We ran r2SCAN on Ga1 Ge1 Ni2 O6 [R3, #146] and found that its a-axis length is 4.936 Å and its c is 13.34 Å.
We ran r2SCAN+SOC on the Cd_Pd defect (site 1 of 2) in Nb1 Pd2 Si2 W1 [P2₁/m, #11] (1 out of 8) and found that its electronic density of states near the Fermi level (within about 0.4 eV) is 0.422 states/eV per atom.
We ran r2SCAN+SOC on the As1 B2 Nb4 Sn1(112̄0) surface [P6̄m2, #187] (8.3 Å thick layer) and found that its electronic density of states near the Fermi level (within about 0.2 eV) is 0.526 states/eV per atom.
When the Nᵢ⁰ defect in Mg1 Pd9 Ta2 [P4/mmm, #123] (24 atoms/cell) is calculated with r2SCAN, the electronic density of states near the Fermi level (within about 0.4 eV) is 0.299 states/eV per atom.
We ran HSE03 on C1 Ge2 Si3 [Cm, #8] and found that its electronic density of states near the Fermi level (within about 0.4 eV) is 0.021 states/eV per atom.
When the N2 O1 Zr2(1 0 0) surface [I4/mmm, #139] (10.0 Å thick layer) is calculated with r2SCAN+rVV10, the computed lowest direct band-gap energy E_dir is 2.842 eV.
When the Cu_Ni defect in nickel(II) stannate [R3c, #161] (1 out of 8) is calculated with PBEsol, the total magnetization of the cell is 0.926 μB and the maximum local spin moment is 1.388 μB.
We ran HSE06 on Ca2 In1 La1 S4 [P2/m, #10] and found that its hole eff. mass (directional harmonic avg.) is 0.490 m0.
We ran r2SCAN+D3(BJ) on the Bi_Sn defect in Hf1 Se6 Sn1 Ta1 [P3m1, #156] (1 out of 4) and found that its a-axis length is 3.707 Å, its c is 18.69 Å, its mean distance between the dopant and its 6 nearest neighbours is 2.795 Å and its ΔV_atom/V_atom is 1.102 %.
We ran BEEF-vdW on the v_Ta⁰ defect (site 2 of 2) in C5 Ta3 Ti2 [R3̄m, #166] (40 atoms/cell) and found that its electronic density of states near the Fermi level (within about 0.4 eV) is 0.248 states/eV per atom.
We ran HSE06 on the v_Pb⁰ defect in La5 Pb3 Sb1 [P6₃/mcm, #193] (relative to the pure elements, supercell of 36 atoms) (remark: doubtful: it includes the strain energy of another functional's geometry) and found that its ΔE_f is 2.92 eV.
When the Pb_Si defect in Heusler Co₂FeSi (1 out of 8) is calculated with r2SCAN, the spin polarization near E_F is -14.78 %, the total magnetization of the cell is 47.95 μB and the maximum local spin moment is 3.159 μB.
We ran MS-PBEl on the N3 W1 Y1(0 1 0) surface [C2/m, #12] (3.6 Å thick layer) and found that its EA is 4.00 eV.
When the P_Se defect in a sheet of Mo1 S1 Se1 (1 out of 12) is calculated with r2SCAN, the valence band maximum below the vacuum level is 5.78 eV.
We ran HSE06 on the Ga2 N1 Sc6(1 1 1) surface [Fm3̄m, #225] (10.0 Å thick layer) (remark: doubtful: it includes the strain energy of another functional's geometry) and found that its surface energy σ is 1.28 J/m2.
When the W_Zr defect (site 2 of 2) in La1 Se8 Zr4 [R3̄m, #166] (1 out of 16) is calculated with PBEsol, the ΔE_sub is 3.78 eV.
When Ca1 Cd2 Cs2 Te4 [C2/m, #12] is calculated with r2SCAN, the computed largest energy gap near the Fermi level is 1.964 eV and the computed HOMO-LUMO gap is 1.964 eV.
When the (100) surface of Fe8Al2Si [C2/m] (10.0 Å film) is calculated with HSE06 (remark: doubtful), the electron work function is 4.02 eV.
When the Bi_P defect in As1 Cd1 P1 Sn1 [P1, #1] (1 out of 10) is calculated with rev-vdW-DF2 (remark: doubtful: the k-points may have missed a band edge, or a crossing of bands), the computed HOMO-LUMO gap is 0.086 eV.
When the Bi2 C1 Sc2 Ti2(0 0 1) surface [I4/mmm, #139] (7.4 Å thick layer) is calculated with r2SCAN, the electron work function is 3.05 eV.
When Ag2 Cd1 S2 Si1 Te2 [Fmm2, #42] is calculated with HSE06, the computed E_gap is 0.91 eV.
We ran r2SCAN+D3(BJ) on a neutral Sb vacancy (3-fold site) in InSb2Se3 [P-3m1] (48-atom cell, from the pure elements) and found that its ΔE_f is 1.78 eV.
When Co1 Cu4 S7 Si2 [C2, #5] is calculated with PET-OMat-S+D3(BJ) (machine-learned potential) (remark: not the ground state), the Voigt–Reuss–Hill shear modulus is 33.09 GPa, the VRH Young's modulus is 88.15 GPa, the Voigt-Reuss-Hill Poisson ratio ν_VRH is 0.332, the polycrystalline P-wave velocity is 5.653 km/s, the transverse acoustic velocity v_T in polycrystalline form is 2.835 km/s and the Θ_D (elastic) is 367.4 K.
We ran r2SCAN on Ag1 B1 Pt2 [P2₁/m, #11] and found that its electronic density of states near the Fermi level (within about 0.2 eV) is 0.235 states/eV per atom.
When the Liᵢ⁰ defect in strontium hafnium oxide [R3̄, #148] (30 atoms/cell) is calculated with r2SCAN, the computed largest energy gap near the Fermi level is 4.112 eV and the computed HOMO-LUMO gap is 0.000 eV. In the lab, undoped SrHfO3 (cubic perovskite, Pm-3m) shows a band gap of 6.1 eV.
When the Geᵢ⁰ defect in Ge2 Sc7 Te2 [Imm2, #44] (relative to the pure elements, supercell of 33 atoms) is calculated with HSE06 (remark: doubtful: it includes the strain energy of another functional's geometry), the ΔE_f is -0.24 eV.
When TaNbMo12 [R-3] is calculated with PBEsol, the transverse acoustic velocity v_T in polycrystalline form is 3.315 km/s and the Θ_D (elastic) is 441.5 K.
We ran r2SCAN+D3(BJ) on a neutral S vacancy in a sheet of Hf3S2SeTe3 (36-atom cell, from the pure elements) and found that its ΔE_f is 4.58 eV.
We ran PBEsol on the C1 Ge1 Si1 Sn1(1 0 0) surface [Pmm2, #25] (5.4 Å thick layer) and found that its electronic density of states near the Fermi level (within about 0.2 eV) is 0.461 states/eV per atom.
When the (11-20) surface of BaSrCuGe [R3m] (4.3 Å film) is calculated with LDA, the electron work function is 2.76 eV.
When Sn2Ge2SeTe3 [Pm] is calculated with r2SCAN+rVV10, the computed E_gap is 0.50 eV.
We ran optB88-vdW on the Ca1 Ni4 Sn6(0 0 1) surface [I4̄2m, #121] (14.0 Å thick layer) (remark: doubtful: it includes the strain energy of another functional's geometry) and found that its surface energy σ is 0.57 J/m2.